1. Zn and Zr co-doped wurtzite GaN (16.7% and 16.7% of cation sites, respectively), (0001) film, -2% biaxial strain, one Ga32Zn8Zr8N48 SQS, lowest-barrier unconstrained switching path found, 48 f.u.: r2SCAN+rVV10 volume per cation site (at the transition state) 24.05 Å³, c/a ratio (at the transition state) 1.693, calculated band gap (at the transition state) 1.81 eV
2. Br adsorbed on clean Ru(10-10), coverage 8.7 nm⁻², removal of one surface atom as RuBr4(g), periodic surface cell, 0.92 nm² in area: r2SCAN+rVV10 (remark: not checked against measurements; an upper bound; its electronic state is in doubt; r2SCAN+rVV10's magnetism here may be an artefact) removal energy (at the easiest site found, with any ligands taken from the surface) 9.03 eV
3. Ag diffusion in the Σ9 symmetric tilt grain boundary of fcc Rh with (221) boundary plane and [1-10] tilt axis: r2SCAN meta-GGA (remark: this method missed its lab check) energy of the substitutional Ag above the most stable state of Ag there 0.00 eV, energy of the pair of substitutional Ag and a vacancy on Rh sites above the most stable state of Ag there 0.56 eV, energy of the Ag interstitial or interstitialcy above the most stable state of Ag there 1.88 eV
4. surface reaction Hf(NH2)F4* + H* ⟶ Hf(NH2)F3* + HF* on the Hf/N-terminated HfN(100) slab: r2SCAN+rVV10//rev-vdW-DF2 (remark: the same calculation in rev-vdW-DF2 missed its lab check; a much lower path may exist; the path's real top is probably higher; probably too high; only an estimate, as no saddle converged; a reactant or product has no intact minimum) activation barrier from the separately adsorbed reactants 4.60 eV
5. 4H-SiC (#186), nearest-neighbor Ga(Si)–O(C) pair, 4H, charge state 0, S = 1/2, hexagonal Si and quasi-cubic C sites, approximately C1 symmetry: DD-PBE0 on HSE06 geometries net spin on all the C atoms 0.21 electrons, net spin on all the Ga atoms 0.04 electrons, net spin on all the O atoms 0.10 electrons, net spin on all the Si atoms 0.66 electrons
6. m-ZrO2, nearest-neighbor N(O)–Ta(Zr) pair, charge +1, spin 1/2, on the O site with 3 Zr at a mean 2.09 Å, about C1 symmetry, nucleus: N with 1 Ta at 2.03 Å and 2 Zr at 2.18 to 2.25 Å, part of the defect and with the most spin: r2SCAN on HSE06 geometries (remark: this charge is never the stable one; in a test radical the isotropic part was over 25% off the all-electron value) isotropic ¹⁴N hyperfine coupling a 42.5 MHz, axial ¹⁴N hyperfine coupling b (A∥ = a + 2b) 36.0 MHz
7. polar orthorhombic (Pca21) HfO2 with N on 1.56% of the anion sites and H on 1.56% of the anion sites, stress-free, Hf32O62NH cell: HSE06 hybrid DFT (remark: not checked against measurements) mean optical permittivity 4.48
8. α-cristobalite SiO2(101) slab with 4.9 single Si–OH groups per square nanometer of surface, reaction Ga-O-H* + ZrCl4 → Ga-O-ZrCl3* + HCl (next cycle's ligand exchange; following O-H* + GaMe3 → O-GaMe2* + CH4 and then O-GaMe2* + H2O → O-GaMe(OH)* + CH4 and then O-GaMe(OH)* + H2O → O-Ga(OH)2* + CH4; the grafted Ga is bonded to one O and one OH of the surface), simulation box cross-sectional area: 1.63 nm2: r2SCAN+rVV10 (remark: the starting surface has a lower form) H-Cl distance at the transition state (a bond that the reaction forms) 1.30 Å, Zr-O distance at the transition state (a bond that the reaction forms) 1.97 Å, O-H distance at the transition state (a bond that the reaction breaks) 1.95 Å, Zr-Cl distance at the transition state (a bond that the reaction breaks) 2.96 Å
9. α-Al2O3, Au(i), charge 0, spin 1/2, about C1 symmetry, nucleus: Au with 3 O at 2.13 to 2.23 Å and 4 Al at 2.28 to 2.41 Å, part of the defect and with the most spin: PBEsol on HSE06 geometries (remark: transition-metal guests' couplings missed their lab check; this charge is never the stable one) isotropic ¹⁹⁷Au hyperfine coupling a 1706 MHz, axial ¹⁹⁷Au hyperfine coupling b (A∥ = a + 2b) 1.46 MHz
10. intermediate complex in the ligand exchange VOCl3 + Al(C2H5)3 → VO(C2H5)Cl2 + Al(C2H5)2Cl in the gas phase, S = 0, has the new V–C bond and the V–Cl bond to be cleaved, lacks the other reacting bonds: PBE0-D3(BJ)//ωB97X-D3(BJ) (remark: not checked against measurements) enthalpy at 298 K relative to the separated reactants -52.0 kJ/mol
11. gaseous Si(NsBu2), name: (di-sec-butylamido)silicon: binary-encounter-Bethe (BEB) theory on G0W0 levels//ωB97X-D3(BJ) (remark: not checked against measurements) total electron-impact ionization cross section at 8 eV 0.523 Å², total electron-impact ionization cross section at 10 eV 1.25 Å², total electron-impact ionization cross section at 12 eV 2.32 Å², total electron-impact ionization cross section at 15 eV 5.46 Å², total electron-impact ionization cross section at 20 eV 12.2 Å², total electron-impact ionization cross section at 30 eV 21.6 Å²
12. reaction Ni(tmeda)Cl2* → NiCl2* + tmeda* on Ni/Si-terminated NiSi(111) precovered with 5.2 Cl per nm², 1.54 nm² cell, tmeda: tetramethylethylenediamine: harmonic transition-state theory on optB88-vdW//rev-vdW-DF2 (remark: the same calculation in rev-vdW-DF2 missed its lab check on clean surfaces' barriers; the layer rearranges into a higher form than its reference, and a lower one may exist; the search may have missed a lower arrangement of the layer; the path may rise further; only an estimate, as no saddle converged; may be too fast, as any rise to the separated fragments isn't counted) log10 of the forward rate constant in s⁻¹ (200 °C) 10.1, log10 of the forward rate constant in s⁻¹ (300 °C) 10.4, log10 of the forward rate constant in s⁻¹ (400 °C) 10.6
13. CuCl (110), ligand transfer Cl* + Hdmae → dmae* + HCl (dmae = 2-dimethylaminoethoxide), which hands dmae to a top Cu atom (originally bonded to 3 Cl), periodic surface cell, 1.60 nm² in area: HSE06-D3(BJ)//r2SCAN+rVV10 (remark: r2SCAN+rVV10 missed its lab check on barriers; a bond has opened before the start, over an unknown barrier; a lower path may exist; other bonds change too; the product has a lower form; the saddle may be that of another motion; the whole slab distorted, so it may not be the real surface) overall barrier (largest rise from any state to a later one, desorption included) 2.49 eV
14. β-Si3N4(0001) (NH2: 6.0/nm², NH: 6.0/nm²), reaction N-H* + TiF4 → N-TiF3* + HF (first ligand exchange), simulation box cross-sectional area: 1.50 nm2: transition-state theory on rev-vdW-DF2//r2SCAN+rVV10 (remark: r2SCAN+rVV10 missed its lab check on barriers; the products lie above the transition state) log10 of the rate of crossing the barrier in s⁻¹ (from the gas at 1 Torr, per free site, 200 °C) -1.5, log10 of the rate of crossing the barrier in s⁻¹ (from the gas at 1 Torr, per free site, 300 °C) -0.9, log10 of the rate of crossing the barrier in s⁻¹ (from the gas at 1 Torr, per free site, 400 °C) -0.5, log10 of the rate constant of crossing the barrier in s⁻¹ (from the adsorbed state, 100 °C) -2.9, log10 of the rate constant of crossing the barrier in s⁻¹ (from the adsorbed state, 200 °C) 0.5, log10 of the rate constant of crossing the barrier in s⁻¹ (from the adsorbed state, 300 °C) 2.8
15. ordered Mg0.75Cd0.25Te (#215), Bi(Mg), ordered alloy, chemical potentials referenced to the elemental phases: rev-vdW-DF2 with HSE06 band edges (remark: not checked against measurements) formation energy with Fermi level in mid gap 2.40 eV, most stable charge with Fermi level in mid gap 1 e
16. pristine Ir(111), C atom (in C8H20N2Si; bonded to 3 H and C; one of 6 alike) of reacted SiH2(NHtBu)2 (split into C8H20N2Si (on Ir) and 2 × H (on Ir)), coverage = 0.63/nm2: RPBE ΔSCF on r2SCAN+rVV10 geometries (remark: its lab check passed, but had no case like this; other products may be lower; the hole is probably overscreened in this small cell; a charge-transfer final state, so the main line may lie higher) core-level C 1s binding energy (from the Fermi level, calibrated to one measured line) 284.83 eV
17. rhombohedral BaTiO3 (#160), Ru(Ba): DD-RSH-CAM distance from the Ru atom to its nearest neighbour, O (charge 0) 1.97 Å, displacement of the Ru atom from the lattice site (charge 0) 1.01 Å, distance from the Ru atom to its nearest neighbour, O (charge -1) 2.02 Å, displacement of the Ru atom from the lattice site (charge -1) 1.65 Å, distance from the Ru atom to its nearest neighbour, O (charge -3) 2.06 Å, displacement of the Ru atom from the lattice site (charge -3) 1.81 Å
18. gaseous Et2O, name: diethyl ether: G0W0@ωB97X-D3(BJ)//ωB97X-D3(BJ) binding energy of occupied level 7 (counted from the highest, with levels of like energy grouped) 15.0 eV, binding energy of occupied level 8 (counted from the highest, with levels of like energy grouped) 15.5 eV, binding energy of occupied level 9 (counted from the highest, with levels of like energy grouped) 16.8 eV, binding energy of occupied level 10 (counted from the highest, with levels of like energy grouped) 16.8 eV
19. the gas-phase oxidative addition Ru(PhEt) + CH4 → RuH(PhEt)(CH3), PhEt: ethylbenzene: ωB97X-V Hirshfeld charge on the Ru in the first reactant 0.20 e
20. amorphous Al2O3 on amorphous In3GaZn2O8, O vacancy with added N (charge +1; 0.1 Å into the amorphous In3GaZn2O8 from the interface; nearest its centre are N at 0.0 Å, O at 1.5 Å and Al at 1.9 Å) in a stack: PBEsol on HSE06 geometries (remark: atoms' shifts narrowly missed their lab check; one small model of the interface) initial-state O 1s binding-energy shift caused by the defect (one atom 3.4 Å from the defect's centre) 0.24 eV, initial-state O 1s binding-energy shift caused by the defect (one atom 3.8 Å from the defect's centre) 0.13 eV, initial-state O 1s binding-energy shift caused by the defect (one atom 3.9 Å from the defect's centre) 0.16 eV
21. a-InGaZnO (In:Ga:Zn = 3:2:1), In atom (with a share of the trapped electrons; neighbours O at 2.12, 2.18, 2.20 and 2.32 Å; nearest metal Ga at 2.68 Å; 2.12 Å from the defect) at an O vacancy (charge 0; the missing O was bonded to 2 In, 1 Ga and 1 Zn; nearest metals Ga at 1.5 Å, In at 2.1 Å, In at 2.6 Å, Zn at 2.9 Å and Zn at 3.0 Å): HSE06 ΔSCF on r2SCAN geometries (remark: not checked against measurements; a learned potential made the glass) core-level In 3d binding-energy shift (relative to its element's mean in the defect-free film) -0.44 eV
22. single O atom inserted into amorphous Ru72B28, in one cell, at the most stable site, with nearby atoms B 1.36, Ru 1.99, Ru 2.06 Å away: r2SCAN meta-GGA (remark: a most stable site has a host atom moved to another place, and a lower one may have been missed; a learned potential made the glass) vibrational frequency of O in the fixed host (lowest of three modes) 174 cm⁻¹, vibrational frequency of O in the fixed host (middle of three modes) 518 cm⁻¹, vibrational frequency of O in the fixed host (highest of three modes) 786 cm⁻¹
23. near-interface H interstitial in the o-Hf0.5Zr0.5O2(100)/a-Al2O3 stack, 5.4 Å into the amorphous Al2O3 from interface 2, bonded to 1 O at charge +1, bonded to 2 Al at charge -1, Fermi level at the VBM of orthorhombic Hf0.5Zr0.5O2, against H2 molecules: r2SCAN meta-GGA (remark: one site in one model; its depth differs with its charge; not checked against measurements) formation energy (charge -1) 4.12 eV
24. gas-phase reaction Ir(Me-amd)3 + H2O → Ir(OH)(Me-amd)2 + HMe-amd, Me-amd: N,N'-dimethylacetamidinato: PBE0-D3(BJ) (remark: not checked against measurements) reaction entropy at 298 K and 1 bar 23 J/(mol K)
25. amorphous In-Zn oxide (In:Zn = 1:5), O atom (bonded to 4 Zn; 3.78 Å from the defect) at interstitial H (charge +1; as a hydroxyl; nearest metals Zn at 2.3 Å, Zn at 2.4 Å, In at 2.5 Å, In at 2.7 Å and Zn at 2.9 Å): HSE06 on r2SCAN geometries (remark: such values missed their lab check; a learned potential made the glass) quadrupole coupling C_Q of ¹⁷O 2.00 MHz
26. diamond cubic Si (#227), nearest-neighbor B(Si)–S(Si) pair, spin state with total moment 0 μB for defect charge +1 and 1 μB for defect charge 0: r2SCAN meta-GGA (remark: this method missed its lab check) transition level above valence band (+1/0) 0.52 eV, transition level below conduction band (+1/0) 0.26 eV
27. gaseous GaCl(NH2), name: amidochlorogallium: G0W0@ωB97X-D3(BJ)//ωB97X-D3(BJ) (remark: not checked against measurements) binding energy of occupied level 13 (counted from the highest, with levels of like energy grouped) 26.9 eV, binding energy of occupied level 14 (counted from the highest, with levels of like energy grouped) 27.4 eV
28. tetrakis(dimethylamido)hafnium(IV) on the bare (110) face of niobium, molecular adsorbate, areal density 0.81 nm⁻²: r2SCAN+rVV10 shortest bond from adsorbate N to surface Nb 2.32 Å, largest change in Hf-N bond length on adsorption 0.133 Å, largest change in C-N bond length on adsorption 0.026 Å, largest change in C-H bond length on adsorption 0.015 Å
29. monoclinic HfO2, nearest-neighbor Mg(Hf)–Cu(i) pair, charge 0, spin 1/2, about C1 symmetry, nucleus: O with 1 Cu at 1.93 Å and 3 Hf at 2.12 to 2.19 Å, 1.93 Å from the atom with the most spin: HSE06 hybrid DFT isotropic ¹⁷O hyperfine coupling a -30.4 MHz, axial ¹⁷O hyperfine coupling b (A∥ = a + 2b) -14.5 MHz, quadrupole coupling eQVzz/h of ¹⁷O -2.63 MHz, field-gradient asymmetry η 0.61, net spin on the atom (in its Voronoi cell) 0.077 electrons, net s spin on the atom (in its PAW sphere) 0.004 electrons
30. Mg diffusion along the coincidence interface of Rh(111) with Si-terminated 3C-SiC(111), 4:3 supercell match, relative rotation 30°, with the strain (0.7% and 0.7%) applied to SiC: RPBE (remark: the same calculation in r2SCAN missed its lab check; an idealized interface) energy of the substitutional Mg above the most stable state of Mg there 0.00 eV, energy of the pair of substitutional Mg and a vacancy on Rh sites above the most stable state of Mg there 1.28 eV
31. Si dangling bond (backed by two O and one Si) with added SH near the interface of SiO2 on Si(001) (model 2), 0.9 Å into the a-SiO2 from interface 1: HISS (remark: one site in one model; shallow levels aren't counted; a lower structure may be missing; its depth differs with its charge) stable charge across the gap of Si 0.00 e
32. beryllium telluride BeTe (#216), [100] tensile deformation with full transverse and shear relaxation: r2SCAN meta-GGA lowest phonon frequency (over a small supercell's wavevectors without the translations, negative if imaginary, at 25% tensile strain) 1.74 THz, lowest phonon frequency (over a small supercell's wavevectors without the translations, negative if imaginary, at 27.5% tensile strain) 0.75 THz